TM run on CdPtSn2O6 (space group Cmmm), under uniaxial strain of -0.75% in the [001] direction finished: DOS within ~0.2 eV of E_F = 0.076 states/eV per atom, E_strained − E_unstrained = 0.591 meV/atom, σ (uniaxial, tension positive) = -1.609 GPa
r²SCAN run on Ba2N2H (space group C2/c) finished: DOS within ~0.2 eV of E_F = 0.392 states/eV per atom